DFT results

1. cobalt metal (Co) (Fm$\bar{3}$m), Cu_Co + C_i defect complex, supercell of 108 sites, pair distance 3.04 Å, 3 shared host neighbours, C with 6 neighbouring Co: r2SCAN d$_{min}$(C-Co) 1.86 angstrom